Simulation summary

NaNb6O15F [#38]
functional: r2SCAN shifted to the HSE06 gap
zero-frequency electronic refractive index: 2.25
high-frequency relative permittivity: 5.08
refractive index at a wavelength of 589 nm: 2.36
Δn(λ → ∞): 0.157
birefringence Δn at 589 nm: 0.204
V-number: 16

BaSeS2 [C2/c]
functional: r2SCAN+rVV10 shifted to the HSE06 gap
zero-frequency electronic refractive index: 2.39
high-frequency relative permittivity: 5.73
refractive index at a wavelength of 589 nm: 2.60
Δn(λ → ∞): 0.545
birefringence Δn at 589 nm: 0.705
E_onset (direct absorption, α = 1/μm): 2.01 eV

Zn2SnSiAs4 [I-42m]
functional: r2SCAN shifted to the HSE06 gap
zero-frequency electronic refractive index: 3.43
high-frequency relative permittivity: 11.7
refractive index at a wavelength of 589 nm: 3.67
Δn(λ → ∞): 0.023
birefringence Δn at 589 nm: 0.416
E_onset (direct absorption, α = 1/μm): 0.86 eV

Li6US6 [#166]
functional: r2SCAN shifted to the HSE06 gap
zero-frequency electronic refractive index: 2.16
high-frequency relative permittivity: 4.66
refractive index at a wavelength of 589 nm: 2.36
Δn(λ → ∞): 0.021
birefringence Δn at 589 nm: 0.023
E_onset (direct absorption, α = 1/μm): 2.47 eV